DFT results

Formula, Symmetry, Case, Method, Remark, Result
bare Cu(111), -, "one impact of a neutral 35 eV Ar atom, incident along the normal, on a line that passes 0.71 Å from Cu at the top and 1.90 Å from Cu at the top, slab at 0 K, depths below the host's highest atom, negative above it", r2SCAN molecular dynamics, "one trajectory, not a mean", "E_kin,proj(t = 29.8 fs) 8.32 eV; E_kin,proj(t = 43 fs) 3.63 eV; E_kin,proj(t = 69 fs) 5.60 eV; E_kin,proj(t = 81.4 fs) 5.81 eV; E_kin,proj(t = 93.6 fs) 5.86 eV; E_kin,proj(t = 118 fs) 5.86 eV"
amorphous In-Ga-Zn oxide (In:Ga:Zn = 2:1:2), -, "H atom (neighbours Zn at 1.60 Å (which has 3 O), In at 2.18 Å (5 O); nearest O at 2.60 and 2.85 Å) at an O vacancy holding one H (charge +1; as H on metal; the missing O was bonded to 2 In, 1 Ga and 1 Zn; nearest metals Zn at 1.9 Å, In at 2.2 Å, Ga at 2.4 Å, In at 2.6 Å and Zn at 3.1 Å)", r2SCAN, "such values missed their lab check, which had only other elements; a learned potential made the glass", quadrupolar coupling C_Q(²H) 0.065 MHz; EFG tensor asymmetry 0.12
I in place of one Rh atom 4.0 Å below the Rh(110) surface, -, -, rev-vdW-DF2, this method missed its lab check on pure metals, "E_sub (I from HI(g) − ½H2(g), Rh to Rh(s)) 2.10 eV; solute segregation energy (zero at the corresponding site 5.2 Å deep, negative where this site is more stable) -0.11 eV"
CaIrIn4, Pmma, "r2SCAN structure, axes b < c < a", PBEsol, -, "specific Sharvin conductance, (001) plane 0.210 ×10¹⁵ S/m²; specific Sharvin conductance, (100) plane 0.215 ×10¹⁵ S/m²; specific Sharvin conductance, (010) plane 0.309 ×10¹⁵ S/m²; specific Sharvin conductance, (110) plane 0.295 ×10¹⁵ S/m²; specific Sharvin conductance, (101) plane 0.223 ×10¹⁵ S/m²; specific Sharvin conductance, (011) plane 0.296 ×10¹⁵ S/m²"
a-InGaZnO4 (cooling rate 3 K/ps), -, "Zn atom (bonded to 4 O; to 5 O without the defect; 3.12 Å from the defect) at interstitial H (charge -1; as a hydroxyl; nearest metals Ga at 2.6 Å, Ga at 2.6 Å, Zn at 3.1 Å, Zn at 3.1 Å and Zn at 3.2 Å)", LAK on r2SCAN geometries, "such values missed their lab check; a learned potential made the glass; metals trap two of the electrons, and in HSE06 such forms are almost never as stable as charge +1; includes a lasting rearrangement of the glass; the sign means little, as η is near 1", ⁶⁷Zn quadrupole coupling constant (C_Q) -29.3 MHz
net process consuming one IrF6(g) and 3/4 Si2H6(g) and releasing 3/2 SiF4(g) and 9/4 H2(g) per atom of solid Ir deposited, -, -, RPBE//rev-vdW-DF2, "this method missed its lab check, putting depositions too far uphill", E_elec(products) − E_elec(reactants) -13.00 eV; Gibbs free energy change at 200 °C for gaseous reactants and products each at 1 bar -14.04 eV; Gibbs free energy change at 300 °C for gaseous reactants and products each at 1 bar -14.24 eV; Gibbs free energy change at 400 °C for gaseous reactants and products each at 1 bar -14.45 eV
Si DB with three Si nearest neighbours near the interface of Si(001)/SiO2/HfO2, -, "0.6 Å into the Si from interface 4, the lower (001) face of Si against SiO2, total charge 0, reaction: Si• + HF → Si-F + H", r2SCAN+rVV10 + transition-state theory with a kT/h prefactor, "one path at one site in one model; the released atom ends up bonded, not free; the reactants have a lower arrangement; not checked against measurements", "log10 kf (kf in s⁻¹, ZPE-corrected) at 125 °C -1.7; log10 kf (kf in s⁻¹, ZPE-corrected) at 400 °C 4.5"
wurtzite Ga0.75Sc0.25N doped with 4.17% B on the cation sites, -, "zero stress, one Ga34Sc12B2N48 special quasirandom structure (SQS)", HSE06, not checked against measurements, static relative permittivity εr normal to c at constant strain 10.25; ε∥(0) for E ∥ c at fixed strain 12.63
SiClN(CH3)2(ads) → SiN(CH3)2(ads) + Cl(ads) on Ti5Si3(0001) with mixed Si/Ti termination, -, -, r2SCAN+rVV10//rev-vdW-DF2, "the same calculation in rev-vdW-DF2 missed its lab check; run without spin, with rev-vdW-DF2's change with spin added; the program warned about an electronic state", activation barrier relative to the adsorbed reactant 1.37 eV
rearranged form of amorphous SiO2 with F, -, "one impact of a neutral 25 eV Ar atom, incident along the normal, aimed at a point 0.1 Å from the middle of the widest gap between the top atoms, on a line that passes 1.84 Å from F 0.5 Å below the top and 1.56 Å from O 1.2 Å below the top, slab at 0 K", RPBE on r2SCAN geometries, "not checked against measurements; one trajectory, not a mean; a learned potential made the glass", residual energy change ΔE (relaxed slab and departed species at rest minus unperturbed slab and free projectile) 4.25 eV
"substrate-free HfO2 film 6 cation layers thick, cut parallel to the (-111) plane of the monoclinic P21/c crystal", -, "bare, doped with 1 Y for Hf and 1 interstitial H per 44 Å² cell, dopants in the outermost cation layer", one-shot HSE06 on r2SCAN+rVV10 orbitals and geometries, not checked against measurements; the k-mesh can miss a band edge, ionization potential (IP) at the face nearest the dopants 6.61 eV; IE (face away from the dopants) 7.60 eV; E_vac − E_CBM at the surface near the dopants 1.21 eV; depth of the conduction band minimum below the vacuum level of the far face 2.20 eV; calculated band gap (counting any surface states) 5.40 eV
tetragonal (P42/nmc) HfO2 with Al on 6.25% of the cation sites and Nb on 6.25% of the cation sites, -, "clamped to the polar phase's (001) plane at 0% biaxial strain, in its own lowest orientation, one quasi-random Hf28Al2Nb2O64 cell", r2SCAN+rVV10, "this method missed its lab check; the tetragonal cell is distorted, and is tetragonal only on average", "mean static k value at fixed strain 26.3; static κ normal to the film at fixed strain, in-plane fourfold axis 34.2; lowest principal low-frequency permittivity at constant strain, electronic plus ionic 16.4; intermediate principal value of the clamped static dielectric tensor 28.4; highest principal static k value at fixed strain 34.3"